r2SCAN gives YTiPt [P4/nmm] a density of 8.527 g/cm³, a mean distance to the nearest neighbour of 2.680 Å, a lattice constant a of 4.426 Å, a lattice constant c of 6.597 Å and a mean distance from the Ti site to its 4 nearest neighbours of 2.574 Å.

HSE06 gives Zn₂OS [I4̄2d] a calculated smallest direct gap of 2.560 eV.